First-principles data

DFT (r2SCAN) gives a Ga atom (bonded to 5 O; to 4 O without the defect; 3.79 Å from the defect) at an O vacancy (charge +2; the missing O was bonded to 1 Ga and 2 Zn; nearest metals Zn at 2.0 Å, Zn at 2.0 Å, Ga at 2.6 Å, Ga at 2.9 Å and In at 3.7 Å) in amorphous-phase InGaZnO4 (remark: not checked against measurements; a learned potential made the glass; includes a lasting rearrangement of the glass; without the cell's charged background, about 0.2 eV higher per unit of positive charge; with the core hole its sign may differ) an initial-state Ga 1s binding-energy shift (relative to its element's mean in the defect-free film) of 0.03 eV and an initial-state Ga 1s binding-energy shift (relative to the same atom without the defect) of -0.14 eV. DFT (r2SCAN) gives a Ga atom (bonded to 4 O; 3.96 Å from the defect) (the lower in shift of 2 such) at an O vacancy holding two H (charge 0; as two H on metals; the missing O was bonded to 3 In and 1 Zn; nearest metals In at 2.1 Å, Zn at 2.3 Å, In at 2.5 Å, In at 2.6 Å and Zn at 3.4 Å) in amorphous In-Ga-Zn oxide (In:Ga:Zn = 1:1:2) (remark: not checked against measurements; a learned potential made the glass; includes a lasting rearrangement of the glass; with the core hole its sign may differ) an initial-state Ga 1s binding-energy shift (relative to its element's mean in the defect-free film) of -0.19 eV and an initial-state Ga 1s binding-energy shift (relative to the same atom without the defect) of -0.12 eV. DFT (r2SCAN) gives a Ga atom (bonded to 5 O; 2.97 Å from the defect) at interstitial H (charge +1; as a hydroxyl; nearest metals Ga at 2.5 Å, In at 2.7 Å, Zn at 2.7 Å, In at 2.9 Å and Ga at 2.9 Å) in amorphous 1:2:1 indium-gallium-zinc oxide (remark: not checked against measurements; a learned potential made the glass; without the cell's charged background, about 0.2 eV higher per unit of positive charge; with the core hole its sign may differ) an initial-state Ga 1s binding-energy shift (relative to its element's mean in the defect-free film) of -0.15 eV and an initial-state Ga 1s binding-energy shift (relative to the same atom without the defect) of -0.03 eV. DFT (r2SCAN) predicts that a Ga atom (bonded to 5 O; 3.73 Å from the defect) at interstitial H (charge -1; as H on metal; nearest metals Ga at 1.6 Å, Ga at 2.3 Å, Ga at 2.6 Å, Ga at 2.7 Å and Ga at 3.1 Å) in amorphous-phase Ga2O3 (remark: not checked against measurements; a learned potential made the glass; usually not the lowest form at this charge; includes a lasting rearrangement of the glass; without the cell's charged background, about 0.2 eV higher per unit of positive charge; with the core hole its sign may differ) has an initial-state Ga 1s binding-energy shift (relative to its element's mean in the defect-free film) of -0.06 eV and an initial-state Ga 1s binding-energy shift (relative to the same atom without the defect) of -0.04 eV.